Simulation summary

r²SCAN+rVV10 run on initially bare β-Si3N4(10-10), after adsorbing 13.6 H per nm², 1.32 nm² cell (remark: a rebuilt layer, which a real surface needn't reach) finished: HOMO level of the slab's upper half relative to vacuum = -5.25 eV, E_LUMO − E_vac for the upper half of the slab = -0.51 eV